First-principles data

compound & space group & system & method & remark & ²⁹Si A-tensor principal component of least magnitude [MHz] & ²⁹Si A-tensor principal component of second-largest magnitude [MHz] & largest-magnitude principal component of A(²⁹Si) [MHz] \\
\hline
beta-trisilicon tetranitride & No. 176 & C_N–C_Si center, charge 0, spin 1/2, on the N site with 3 Si at a mean 1.73 Å, about Cs symmetry, nucleus: Si with 3 N at 1.73 to 1.75 Å and 1 C at 1.86 Å, 1.86 Å from the atom with the most spin & HSE06 hybrid DFT & the isotropic part lacks core polarization & 40.2 & 43.5 & 46.0 \\
diamond cubic elemental silicon & - & point defect Yᵢ, charge +2, spin 1/2, about C3v symmetry, nucleus: Si with 4 Si at 2.34 to 2.36 Å, 4.58 Å from the atom with the most spin, mean of 3 alike & HSE06 hybrid DFT & rough, as it's sensitive to the k-mesh; the isotropic part lacks core polarization & -11.1 & -11.1 & -12.0 \\